HSE06 on r2SCAN geometries run on amorphous InGaZnO_x (In/Ga/Zn molar ratio 1/4/1), O atom (bonded to 3 Ga; 3.68 Å from the defect) at an O vacancy (charge +2; the missing O was bonded to 3 Ga; nearest metals Ga at 1.7 Å, Ga at 2.3 Å, Ga at 2.3 Å, Ga at 3.4 Å and Ga at 3.6 Å) (remark: such values missed their lab check; a learned potential made the glass) finished: electric quadrupole coupling constant C_Q of the O-17 nucleus = 3.85 MHz
r2SCAN with semicore states run on amorphous In-Ga-Zn oxide (In:Ga:Zn = 3:2:1), O atom (bonded to 3 In at 2.02 to 2.10 Å), defect-free, quenched sample 7 (remark: such values missed their lab check; a learned potential made the glass) finished: electric quadrupole coupling constant C_Q of the O-17 nucleus = 5.35 MHz
r2SCAN with semicore states run on amorphous Ga-Zn oxide (Ga:Zn = 5:1), O atom (bonded to 3 Ga at 1.81 to 1.96 Å), defect-free, quenched sample 4 (remark: such values missed their lab check; a learned potential made the glass) finished: electric quadrupole coupling constant C_Q of the O-17 nucleus = 5.22 MHz